Simulation summary

Fe3PtPd2 (space group Pmmm), (110) facet, thickness t = 6.5 Å by HSE06 (remark: doubtful: it includes the strain energy of another functional's geometry) => specific surface energy 1.6 J/m^2
ZrTi3PdAu (space group I4/mmm) by PET-OMat-S (machine-learned potential) (remark: doubtful: it relaxed to a cell whose proportions differ from the given one's by over 8%) => formation energy from the elements -0.4 eV per atom
ordered HfS0.25Se1.5Te0.25 (space group P3m1), neutral point defect V(Hf) (site 2 of 4), 36 atoms per supercell, pure elements as reference by MS-PBEl (remark: doubtful: it includes the strain energy of another functional's geometry) => defect formation energy 7.4 eV
Ni8Al (space group I4/mmm), (001) facet, thickness t = 5.2 Å by HISS (remark: doubtful: the cells may be in different spin or electronic states, so their differences needn't come from the stated change) => D(E) averaged from about 0.2 eV below to about 0.2 eV above EF 0.190 states/eV per atom, degree of spin polarisation around EF -4.52 %, largest single-site spin moment (m_max) 0.960 Bohr magnetons